{"compound": "4H-silicon carbide", "system": "carbon-site zinc (ZnC), 4H structure, defect on C_h with net charge +1 and 3 unpaired electrons", "method": "GGA-PBEsol", "remark": "its small supercell probably lowers the symmetry; from a small supercell, whose images affect the defect strongly", "Zn self-force constant along the softest principal axis [eV/Å²]": 14.6, "middle eigenvalue of the on-site force-constant matrix of Zn [eV/Å²]": 15.2, "largest eigenvalue of the on-site force-constant matrix of Zn [eV/Å²]": 15.3}